First-principles data

DFT (r²SCAN) run on monoclinic Mg4VO5 [C2/m, monoclinic], start: r²SCAN finished: r2SCAN mean-field band gap underlying one-shot GW = 2.15 eV
DFT (r²SCAN) run on wolframite-type nickel(II) tungstate, start: r²SCAN finished: r2SCAN mean-field band gap underlying one-shot GW = 2.23 eV
DFT (r²SCAN) run on orthorhombic SnVO4 [Cmmm, orthorhombic], start: r²SCAN finished: r2SCAN mean-field band gap underlying one-shot GW = 0.58 eV
derived from DFT (r²SCAN) run on monoclinic Y5ScN6 [C2/m, monoclinic] finished: r2SCAN mean-field band gap underlying one-shot GW = 0.53 eV